r2SCAN+U predicts that tetragonal F3 Na2 O8 P1 S1 V2 (P4₂/m) has a maximum on-site magnetic moment of 1.48 μ_B, a magnetic polarization J of 0.00 T and an energy of the lowest non-ferromagnetic order relative to the ferromagnetic state of -6.1 meV per magnetic atom.
DFT (r2SCAN) predicts that CdTlAs (Pnma) has a V/N of 25.7 Å³/atom.
DFT (r2SCAN) gives a (1 1 0)-oriented orthorhombic As1 Ni1 Ta1 surface (Pnma) (no spin) a surface formation energy of 1.55 J/m2.
r2SCAN+rVV10 predicts that a (1 0 2)-oriented monoclinic Nb1 Se6 V1 surface (Pm) has a surface formation energy of 0.26 J/m2.
DFT (r2SCAN) gives monoclinic Cs3 Mn2 Se4 (C2/c) a maximum on-site magnetic moment of 4.00 μ_B, a magnetic polarization J of 0.00 T, an absolute DOS spin polarization at EF of 0.00 % and an energy of the lowest non-ferromagnetic order relative to the ferromagnetic state of -45 meV per magnetic atom.
DFT (r2SCAN) predicts that anti-Ruddlesden-Popper Ba₄Sb₂O (I4/mmm) has an enthalpy of formation of -1.79 eV atom⁻¹.
DFT (r2SCAN) predicts that WFe3P2 (Pmn21) has a net magnetization of 0.00 μB per atom.
DFT (r2SCAN) gives rhombohedral Al1 In2 O4 (R3̄m) an enthalpy of formation of -2.23 eV atom⁻¹.
DFT (r2SCAN) predicts that BaPtTe2 (Cmcm) has a V/N of 34.3 Å³/atom.
DFT (r2SCAN) gives a (1 0 2̄)-oriented triclinic O6 Ti1 Zr2 surface (P1̄) a surface formation energy of 0.80 J/m2.
DFT (r2SCAN) gives Sc2Ta2N (R-3m) a net magnetization of 0.00 μB per atom.
r2SCAN+rVV10 predicts that SnWO3 (P1) has an enthalpy of formation of -1.86 eV atom⁻¹.
hybrid DFT (HSE06) gives orthorhombic B2 Ir11 Rh1 Sc2 Sn2 (Pmm2) a calculated bandgap energy of 0.00 eV.
DFT (r2SCAN) predicts that LaTa5N4 (C2/m) has a volumetric mass density of 13.36 g cm⁻³, a signed distance to the hull of all other phases (positive above) of 62 meV per atom, a cohesive energy of 7.45 eV atom⁻¹ and an electronic density of states at the Fermi level N(EF) of 0.29 per eV per atom.
DFT (r2SCAN) gives tetragonal Ge1 Sc2 Sn1 V2 (I4mm) a net magnetization of 0.00 μB per atom.
r2SCAN+rVV10 predicts that orthorhombic N2 O5 Zr1 (Imm2) has a volumetric mass density of 3.03 g cm⁻³, a signed distance to the hull of all other phases (positive above) of 280 meV per atom and a cohesive energy of 5.01 eV atom⁻¹.